Calculated properties

Calculations on monoclinic TaI4Br [C2/m, #12] with r2SCAN+D4 yield a net magnetic moment of 0.00 μB/atom. With r2SCAN meta-GGA, we obtain for tetragonal CuFe2AuTe4 [I-42m, #121] a net magnetic moment of 0.00 μB/atom.